Mg3YZn4 intermetallic in P4/mmm by DFT-HSE06 (remark: doubtful: it includes the strain energy of another functional's geometry) -> formation energy -0.18 eV/atom
CdZn3Se4 in P-4m2 by TM -> formation energy -0.58 eV/atom
MgCa2Pt2 intermetallic in Immm by DFT-r2SCAN -> formation energy -0.94 eV/atom
TeSe2 in C2 by HSE06+D3(BJ) -> formation energy -0.01 eV/atom
TiTaNb2 in F-43m by DFT-HSE06 -> formation energy 0.08 eV/atom
La2PtGa in Amm2 by DFT-PBEsol -> formation energy -0.81 eV/atom
TiNbMoAl intermetallic in P4mm by DFT-HSE06 -> formation energy -0.34 eV/atom
LuVN2 in P63/mmc by DFT-PBEsol -> formation energy -1.47 eV/atom